Simulation summary

Ag₂AlInO₄ [P-3m1] was studied in PBEsol, with the gap widened to HSE06's, where its optical dielectric constant ε_∞ with the gap opened to match HSE06 equals 5.0 and its static dielectric constant with the band gap corrected to the HSE06 value equals 9.4.